First-principles data

| Crystal | Space group | Case | Functional | Remark | Result | experiment |
|---|---|---|---|---|---|---|
| amorphous mixed oxide of indium, gallium and zinc in the atomic proportions 5:1:3 | - | In atom (bonded to 6 O and 1 H; to 5 O without the defect; 2.06 Å from the defect) at interstitial H (charge -1; as H on metal; nearest metals In at 1.9 Å, In at 2.1 Å, Ga at 2.2 Å, Zn at 3.0 Å and Zn at 3.1 Å) | HSE06 on r2SCAN geometries | such values missed their lab check, which had only other elements; a learned potential made the glass; usually not the lowest form at this charge | ¹¹⁵In NQCC (C_Q) -171 MHz | - |
| interstitial N at the coincidence interface of B20 CoSi(001) with O-terminated α-quartz SiO2(0001) | - | one solute atom per 1.54 nm², matched at 8:7 surface cells, rotated by 0°, SiO2 strained by 2.9% and 1.8% | r2SCAN meta-GGA | not checked against measurements; an idealized interface, with no sites tried inside the SiO2; the partner has distorted; the host has moments that may be an artifact; the interface was relaxed in a higher electronic state | segregation energy for the energetically preferred site, interstitial solute in bulk CoSi as reference (negative = stable segregation) -3.45 eV | - |
| a-SiO<sub>2</sub> (4.1 OH/nm²) | - | loss peak (mostly the O-H stretch of hydrogen-bonded OH bonded to Si) in the infrared difference spectrum (after less before, reacting groups only, field normal to the surface, 20 cm-1 line width) of the step O-H* + SiH3(NiPr2) → O-SiH3* + HNiPr2, slab model with a cell area of 1.5 nm² | r2SCAN+rVV10 | not checked against measurements; one small patch, and a learned potential made the glass; the product may have lower forms | IR int. loss (normalized per cell, height-matched single line) 30 km/mol | - |
| YAu2 | I4/mmm | - | DFT (PBEsol) | - | lattice parameter a 3.6807 Å; c-axis length 8.9443 Å | a = 3.691, c = 8.959 Å (MoSi2 type) |
| RhAl | Pm-3m | unsupported 1.05-nm-thick nanosheet with (110) faces, made, slab of 5 atomic layers, ordered N adlayer (8 atoms/nm²) on the top surface | PBEsol on rescaled r2SCAN geometries | this method missed its lab check on elements' work functions | (Φ<sub>top</sub> + Φ<sub>bottom</sub>)/2 5.49 eV | - |
| VN(111)/Pca2_1-ZrO<sub>2</sub>(111)/VN(111) junction in short circuit with V termination of both electrodes | - | thickness 6 cation planes, NaCl-type VN strained to the film, abrupt single-domain model, cubic fluorite as the polarization reference, plane index starting at the interface that P points away from | r2SCAN+rVV10 | not checked against measurements; the electrode is strained by up to 6.5%; an electrode reconstructed; the film became distorted at an interface | mean cation Bader charge q<sub>Bader</sub> in cation plane 1 2.37 e; mean cation Bader charge q<sub>Bader</sub> in cation plane 2 2.67 e; mean cation Bader charge q<sub>Bader</sub> in cation plane 3 2.68 e; mean cation Bader charge q<sub>Bader</sub> in cation plane 4 2.68 e; mean cation Bader charge q<sub>Bader</sub> in cation plane 5 2.68 e; mean cation Bader charge q<sub>Bader</sub> in cation plane 6 2.29 e | - |
| Na–Si pair (neutral atoms, isolated) | - | lowest electronic state found, classical scattering, repulsive part of the potential, vs. center-of-mass energy | scalar-relativistic LDA | not checked against measurements | momentum-transport cross section for collisions at 100 eV 2.33 Å²; momentum-transport cross section for collisions at 300 eV 1.32 Å²; momentum-transport cross section for collisions at 1000 eV 0.557 Å²; momentum-transport cross section for collisions at 3000 eV 0.221 Å² | - |
| borophosphosilicate glass with three B and two P to 14 Si (modelled as Si28B6P4O75) | - | one Cl2 molecule, at one cell's bottleneck, in a ring of 5 Si, 1 B, 1 P and 7 O atoms, centred 2.19 Å from the nearest atom of the undisturbed glass, closest contact Cl to B 2.56 Å | transition-state theory on r2SCAN+rVV10 | not checked against measurements; the glass is a bond-switching model; uncertain by an order of magnitude or more; a real film may be far more permeable | log10 of that cell's dilute-gas permeability in mol/(m s Pa) at 200 °C -29.5; log10 of that cell's dilute-gas permeability in mol/(m s Pa) at 400 °C -25.6; log10 of that cell's dilute-gas permeability in mol/(m s Pa) at 900 °C -21.5 | - |
| LaRhGe2 | Cmcm | r2SCAN structure, axes c < a < b | r2SCAN + Boltzmann transport with a constant mean free path | this method missed its lab check; so anisotropic that a polycrystal's value can lie far from the mean | Hall carrier concentration n<sub>H</sub> at 295 K (from the magnitude of the mean R<sub>H</sub>) 3.40 ×10²² cm⁻³; Hall mobility per nm of mean free path at 295 K 1.24 cm²/Vs | - |
| gaseous SiMe2(NHSiMe3) | - | name: dimethyl(trimethylsilylamido)silicon | binary-encounter-Bethe (BEB) theory on Hartree-Fock orbitals with an ωB97M-V threshold | not checked against measurements | σ<sub>ion</sub> (total, electron impact, 8 eV) 0.351 Å²; σ<sub>ion</sub> (total, electron impact, 10 eV) 0.777 Å²; σ<sub>ion</sub> (total, electron impact, 12 eV) 1.32 Å²; σ<sub>ion</sub> (total, electron impact, 15 eV) 3.14 Å²; σ<sub>ion</sub> (total, electron impact, 20 eV) 8.53 Å²; σ<sub>ion</sub> (total, electron impact, 30 eV) 16.1 Å² | - |
| β-Si<sub>3</sub>N<sub>4</sub> | P6<sub>3</sub>/m | N-site S (S<sub>N</sub>), 3-coordinate N site, mean N–Si bond length 1.74 Å, spin-only moments 1 μB (charge -2) and 0 μB (charge -3), charge -3 in a higher-lying local minimum | HSE06 hybrid DFT | it has rearranged away from the named sites; one charge is never the lowest (negative U); such energies were too low in their lab check | classical (Franck-Condon) emission energy for radiative electron capture at charge -2 0.23 eV; vertical electron photoionization energy of the defect in charge state -3 2.31 eV; vertical emission energy for radiative hole capture at charge state -3 3.46 eV; vertical optical transition energy for hole ionization at q = -2 5.54 eV | - |
| gas-phase dissociation PtHMe3⁻ → PtMe3 + H⁻ | - | - | ωB97M-V//ωB97X-D3(BJ) | not checked against measurements | fragmentation energy at 0 K 3.18 eV | - |
| the gas-phase reaction SeMe(nPr) → SeMe + nPr | - | - | a collision-limit estimate on r2SCAN-D4//PBE0-D3(BJ) | not checked against measurements | log10 of an upper bound on the high-pressure rate constant in s⁻¹ at 200 °C -7.0; log10 of an upper bound on the high-pressure rate constant in s⁻¹ at 300 °C -2.5; log10 of an upper bound on the high-pressure rate constant in s⁻¹ at 400 °C 0.7 | - |
| R3m InGaZnO<sub>4</sub> with 25% of the In atoms replaced by Ta (3.1×10²¹ cm⁻³) | - | Ga and Zn on separate crystal planes, periodically arranged neutral dopants, cell fixed to the undoped r2SCAN one, spin-orbit interaction omitted | LAK on r2SCAN geometries | the same calculation in HSE06 missed its lab check | c-axis electron conductivity mass of the pristine host under equivalent rigid-band n-type doping 0.960 m₀; optical mass tensor component normal to c for undoped host bands rigidly filled to the same electron density 0.555 m₀ | - |
| the gas-phase reaction GeCl3(OtBu) → GeCl3(OH) + Me2C=CH2 | - | - | CCSD(T)//PBE0-D3(BJ) | not checked against measurements | Δ‡H at 298 K (one step) 207.6 kJ/mol | - |
| amorphous In-Ga-Zn oxide (In:Ga:Zn = 4:2:3) | - | In atom (with a share of the trapped electrons; neighbours O at 2.09, 2.16 and 2.33 Å; nearest metal Zn at 2.63 Å; 4.2 Å from the defect) at interstitial H (charge -1; as a hydroxyl; nearest metals Ga at 2.2 Å, Zn at 2.2 Å, Ga at 2.5 Å, Zn at 2.6 Å and In at 3.1 Å) | r2SCAN meta-GGA | a learned potential made the glass; metals trap two of the electrons, and in HSE06 such forms are almost never as stable as charge +1; includes a lasting rearrangement of the glass | additional s electron count in the atom's sphere compared with its defect-free value 0.16 | - |
| Al<sub>3</sub>Sc | Pm-3m | Cu_Sc at the (111) SISF, fault vector 1/3[-1-12] | r2SCAN meta-GGA | - | QTAIM charge of Cu in the site adjacent to the fault plane -1.07 e; shortest interatomic distance from Cu at the site adjacent to the fault plane (closest site) 2.498 Å; QTAIM charge of Cu at a site remote from the fault -1.03 e; nearest-neighbor distance of Cu far from the fault 2.521 Å; ΔV<sub>rel</sub> at a site remote from the fault plane -4.4 Å3 | - |
| cuprite (Cu<sub>2</sub>O) | - | Cu-site Ag (Ag<sub>Cu</sub>) | DD-RSH-CAM | - | only stable charge state q 0.00 e | - |
| Co(CO)3(NO) adsorbed on Si-terminated CoSi2(111) precovered with 2.7 Co per nm² | - | 1.12 nm² cell | rev-vdW-DF2 | an adsorbed state may be short-lived; it may split as it lands | net adsorbate charge (Bader partitioning of the electron density) -0.89 e; Δφ on adsorption 0.56 eV; highest adsorbate normal-mode frequency (harmonic approximation) 2041 cm⁻¹ | - |
| hexagonal BN | - | B-site Y (Y<sub>B</sub>) | r2SCAN+rVV10 | - | yttrium Bader net charge at a total defect charge of 0 1.97 e; yttrium Bader net charge at a total defect charge of -1 1.88 e | - |
| second transition state of Sn-O bond breaking during aqueous etching of SnO<sub>2</sub> with HCl (modeled by the Sn(OH)<sub>3</sub>-OSn(OH)<sub>3</sub> cluster) | - | 3 further explicit waters, etchant at 1 mol/L, its parts already together, a path on which the metal first binds the new group; at this point: Sn-O breaks | ωB97M-V/SMD//B3LYP-D4 | - | Sn-O WBO (bond to leaving group) 0.05; IAO charge on the central Sn atom 1.85 e; intrinsic atomic orbital (IAO) charge of the departing oxygen -0.90 e | - |
| A-type La<sub>2</sub>O<sub>3</sub> | - | La-site Ge (Ge<sub>La</sub>), charge +1, atom: O with 1 Ge at 1.78 Å and 3 La at 2.59 to 2.80 Å, 1.8 Å from the defect | r2SCAN meta-GGA | - | ground-state partial charge on oxygen from Bader analysis -1.34 e; Bader charge difference Δq of O (defective minus pristine crystal) 0.03 e | - |
| reaction Mo(Cp)* → Mo(cyclo[CCHCHCHCH])* + H* on Si-terminated hexagonal MoSi2(10-11) | - | - | harmonic transition-state theory on r2SCAN+rVV10//rev-vdW-DF2 | the same calculation in rev-vdW-DF2 missed its lab check on barriers | base-10 logarithm of the forward reaction rate constant in s⁻¹ at 200 °C -3.3; base-10 logarithm of the forward reaction rate constant in s⁻¹ at 300 °C -0.6; base-10 logarithm of the forward reaction rate constant in s⁻¹ at 400 °C 1.3; log10 of the reverse rate coefficient in s⁻¹ per surface site at 300 °C, for unit coverages of the reacting species -1.8 | - |
| oxygen vacancy near the a-HfO<sub>2</sub>/a-InGa<sub>3</sub>Zn<sub>2</sub>O<sub>8</sub> interface | - | interface 2, depth 5.5 Å into a-HfO<sub>2</sub>, 4 hafnium neighbors | HSE06 hybrid DFT | one site in one model | net spin moment of the cell at charge 0 0.00 μ_B; d(Hf–Hf), shortest across the vacancy in the 0 charge state 3.16 Å | - |
| Sc<sub>2</sub>Pt | Pnma | relaxed using the r2SCAN functional, b the shortest axis and c the longest | LAK | - | mean Fermi velocity v<sub>F</sub> 2.05 ×10⁵ m/s | - |
| Si–C bond cleavage in the SiC or SiCO cluster model Si(CH<sub>2</sub>SiH<sub>3</sub>)(OH)<sub>2</sub>-CH<sub>2</sub>SiH<sub>3</sub> by OH⁻ in aqueous solution | - | 3 extra explicit H2O, [etchant] = 1 M, associative pathway | r2SCAN-D4/SMD//B3LYP-D4 | this method missed its lab check | reactant-complex free energy at 25 °C, referenced to the free reactants -13.4 kJ/mol; G<sub>rel</sub> of the 1st TS (forming Si–O bond, 25 °C, zero at separated reactants) 52.7 kJ/mol; Gibbs free energy change for forming the intermediate adduct from the separated reactants at 25 °C 41.9 kJ/mol; Gibbs energy at 25 °C of the second transition state, where the Si–C bond is cleaved and hydrogen is transferred, referenced to infinitely separated reactants 101.0 kJ/mol; relative free energy of the product complex (PC) at 25 °C, with the sum of the isolated reactants set to zero -93.2 kJ/mol | - |
| freestanding (100)-oriented tetragonal ZrO<sub>2</sub> (P42/nmc) thin film with a thickness of 3 cation layers | - | pristine surface, indexed using lattice parameters 3.6, 3.6 and 5.2 Å | HSE06 on r2SCAN+rVV10 geometries | not checked against measurements; the film left that phase as it relaxed, and what it became depends on the search; the k-mesh can miss a band edge | ionisation potential referenced to the higher of the two faces' vacuum levels 8.38 eV; ionisation energy on the lower-vacuum-level side 8.28 eV; E<sub>vac</sub> − E<sub>CBM</sub> at the surface with the higher vacuum level 2.90 eV; depth of the conduction band minimum below the lower of the two surface vacuum levels 2.81 eV; calculated band-gap energy (counting any surface states) 5.47 eV | - |
| amorphous mixed oxide of indium, gallium and zinc in the atomic proportions 3:1:2 | - | In atom (with a share of the trapped electrons; neighbours O at 2.11, 2.18 and 2.29 Å; nearest metal Zn at 2.67 Å; 4.36 Å from the defect) at interstitial H (charge -1; as a hydroxyl; nearest metals Ga at 2.3 Å, In at 2.7 Å, In at 2.7 Å, Zn at 3.1 Å and In at 3.2 Å) | LAK ΔSCF on r2SCAN geometries | not checked against measurements; a learned potential made the glass; metals trap two of the electrons, and in HSE06 such forms are almost never as stable as charge +1; includes a lasting rearrangement of the glass; without the cell's charged background, about 0.2 eV higher per unit of positive charge | In 3d binding energy relative to the average for indium in the defect-free film -0.30 eV | - |
| reaction EtCpH* → (EtCp)* + H* on Al/Co-terminated CoAl(110) | - | EtCpH: 1-ethylcyclopentadiene | harmonic transition-state theory on optB88-vdW//rev-vdW-DF2 | the same calculation in rev-vdW-DF2 missed its lab check on barriers | base-10 logarithm of the forward reaction rate constant in s⁻¹ at 200 °C 8.8; base-10 logarithm of the forward reaction rate constant in s⁻¹ at 300 °C 9.8; base-10 logarithm of the forward reaction rate constant in s⁻¹ at 400 °C 10.5; log10 of the reverse rate coefficient in s⁻¹ per surface site at 300 °C, for unit coverages of the reacting species 5.0; log10 of the reactive sticking probability at 300 °C 0.0 | - |
| gaseous RhBr⁺ | - | quartet, cation of: rhodium monobromide | PBE0-D3(BJ)//ωB97X-D3(BJ) | the doublet is spin-contaminated, so the true gap may differ much | electronic energy of the S = 1/2 state relative to the S = 3/2 state 0.35 eV | - |
| the reaction CH2CH* → CH2C* + H* on N-terminated ε-TaN(10-11) | - | - | harmonic transition-state theory on RPBE//rev-vdW-DF2 | - | base-10 logarithm of the forward reaction rate constant in s⁻¹ at 200 °C 6.0; base-10 logarithm of the forward reaction rate constant in s⁻¹ at 300 °C 7.4; base-10 logarithm of the forward reaction rate constant in s⁻¹ at 400 °C 8.4; log10 of the reverse rate coefficient in s⁻¹ per surface site at 300 °C, for unit coverages of the reacting species 1.3 | - |
| an isolated pair of neutral Y and Hg atoms | - | lowest electronic state found, head-on collision, by centre-of-mass energy | scalar-relativistic PBE0 | not checked against measurements | internuclear separation at closest approach for E = 1000 eV 0.728 Å; internuclear separation at closest approach for E = 3000 eV 0.529 Å | - |